Simulation summary

When the B_C–Mg_C center in cubic diamond (C) (charge 0, Cs but nearly C3v symmetry, local vibrational mode: the 2nd highest of 2) is calculated with r2SCAN meta-GGA, the isotope shift of the harmonic wavenumber (¹⁰B in place of ¹¹B at the defect's B) is 21.7 cm-1.

We ran r2SCAN meta-GGA on the Be_In–Si_In center in In1 P1 (charge 0, Cs symmetry, local vibrational mode: the 4th highest of 12 found about its light atoms, shared by the defect's Be and Si) (remark: further local modes may be missing; the cell may be too small) and found that its isotope shift of the harmonic wavenumber (³⁰Si in place of ²⁸Si at the defect's Si) is -6.8 cm-1.

When Li on Ga's site next to Sc on Ga's site in wurtzite GaN (P63mc) (charge -2, Cs symmetry, local vibrational mode: the 8th highest of 9, in a phonon gap) is calculated with r2SCAN meta-GGA (remark: its lab check passed, but had no case like this), the isotope shift of the harmonic wavenumber (⁶Li in place of ⁷Li at the defect's Li) is 8.0 cm-1.

We ran r2SCAN meta-GGA on the C_O–Si_Al center in α-Al2O3 (charge 0, C1 symmetry, local vibrational mode: the only one, mainly a stretch of Si-C) (remark: its lab check passed, but had no case like this) and found that its isotope shift of the harmonic wavenumber (³⁰Si in place of ²⁸Si at the defect's Si) is -4.2 cm-1 and its isotope shift of the harmonic wavenumber (¹³C in place of ¹²C at the defect's C) is -30.3 cm-1.

We ran r2SCAN meta-GGA on N on Se's site next to Nb on W's site in 2H-WSe2 (P63/mmc) (2H polytype, at the measured lattice, charge -1, Cs symmetry, local vibrational mode: the highest of 3) and found that its isotope shift of the harmonic wavenumber (¹⁵N in place of ¹⁴N at the defect's N) is -19.0 cm-1.

When the P_Si–V_Zr center in zircon (ZrSiO4) (charge -1, C1 symmetry, local vibrational mode: the highest of 3 found about its light atoms, mainly a stretch of O-P) is calculated with r2SCAN meta-GGA (remark: its lab check passed, but had no case like this), the isotope shift of the harmonic wavenumber (¹⁸O in place of ¹⁶O at an O 1.50 Å from the defect's P) is -30.9 cm-1.

When the O_C–O_C center in 4H-SiC (4H polytype, charge -1, C1 symmetry, local vibrational mode: the only one found about its light atoms, in a phonon gap) is calculated with r2SCAN meta-GGA (remark: its lab check passed, but had no case like this), the isotope shift of the harmonic wavenumber (¹⁸O in place of ¹⁶O at both of the defect's O) is -13.5 cm-1 and the isotope shift of the harmonic wavenumber (¹³C in place of ¹²C at a nearby C) is -10.4 cm-1.

We ran r2SCAN meta-GGA on the F_O–Si_Ge center in quartz-type GeO2 (charge +1, C1 symmetry, local vibrational mode: the 9th highest of 9, in a phonon gap) (remark: its lab check passed, but had no case like this; may lie within the host's longitudinal optical band) and found that its isotope shift of the harmonic wavenumber (³⁰Si in place of ²⁸Si at the defect's Si) is -1.1 cm-1.

When the Li_Ga–N_O center in monoclinic Ga2O3 (charge +2, at a 3-fold site of O and a 4-fold site of Ga, C1 symmetry, local vibrational mode: the 2nd highest of 3, an asymmetric O-N-O stretch) is calculated with r2SCAN meta-GGA (remark: its lab check passed, but had no case like this), the isotope shift of the harmonic wavenumber (¹⁵N in place of ¹⁴N at the defect's N) is -20.5 cm-1.

When the C_Si–Cu_i center in low quartz (SiO2) (charge 0, C1 symmetry, local vibrational mode: the 2nd highest of 3, mainly a stretch of O-C) is calculated with r2SCAN meta-GGA (remark: its lab check passed, but had no case like this), the isotope shift of the harmonic wavenumber (¹³C in place of ¹²C at the defect's C) is -26.6 cm-1 and the isotope shift of the harmonic wavenumber (¹⁸O in place of ¹⁶O at an O 1.29 Å from the defect's C) is -33.3 cm-1.

We ran r2SCAN meta-GGA on the Si_Y–H_i center in cubic Y2O3 (Ia-3) (charge +2, C1 symmetry, local vibrational mode: the 7th highest of 7) (remark: its lab check passed, but had no case like this) and found that its isotope shift of the harmonic wavenumber (³⁰Si in place of ²⁸Si at the defect's Si) is -3.2 cm-1.

We ran r2SCAN meta-GGA on the Si_Ge–O_i center in Ge (at the measured lattice, charge 0, Cs symmetry, local vibrational mode: the 4th highest of 4, an asymmetric Ge-Si-Ge stretch) and found that its isotope shift of the harmonic wavenumber (³⁰Si in place of ²⁸Si at the defect's Si) is -10.8 cm-1.

When the N_O–V_Zn center in O1 Zn1 (charge +1, C1 symmetry, local vibrational mode: the 3rd highest of 3, in a phonon gap) is calculated with r2SCAN meta-GGA (remark: its lab check passed, but had no case like this; the defect's name may not fit its relaxed structure), the isotope shift of the harmonic wavenumber (¹⁵N in place of ¹⁴N at the defect's N) is -7.7 cm-1 and the isotope shift of the harmonic wavenumber (¹⁸O in place of ¹⁶O at a nearby O) is -1.9 cm-1.

When the Al_La–Hf_La center in hexagonal La2O3 (charge -1, C1 symmetry, local vibrational mode: the 4th highest of 4 found about its light atoms, mainly a stretch of O-Al) is calculated with r2SCAN meta-GGA (remark: its lab check passed, but had no case like this), the isotope shift of the harmonic wavenumber (¹⁸O in place of ¹⁶O at an O 1.83 Å from the defect's Al) is -15.4 cm-1.

We ran r2SCAN meta-GGA on As on Ga's site next to S on As's site in zinc-blende GaAs (F-43m) (charge +1, C3v symmetry, local vibrational mode: the only one, 2-fold degenerate) and found that its isotope shift of the harmonic wavenumber (³⁴S in place of ³²S at the defect's S) is -7.3 cm-1.